Calculated properties

An In atom (bonded to 5 O; 3.81 Å from the defect) at an O vacancy (charge +2; the missing O was bonded to 1 In and 2 Ga; nearest metals Ga at 2.0 Å, Ga at 2.1 Å, In at 2.2 Å, Ga at 3.3 Å and Ga at 3.5 Å) in amorphous In-Ga-O with In:Ga = 1:2 was studied in r2SCAN (remark: not checked against measurements; a learned potential made the glass; without the cell's charged background, about 0.2 eV higher per unit of positive charge; with the core hole its sign may differ), where its initial-state In 1s binding-energy shift (relative to its element's mean in the defect-free film) equals -0.17 eV and its initial-state In 1s binding-energy shift (relative to the same atom without the defect) equals 0.01 eV.